At the HSE06@PBE level, Ag2 Al1 In1 Te4 in No. 82 (ε_biax = +0.8% in the (001) plane) shows a calculated band gap of 1.36 eV.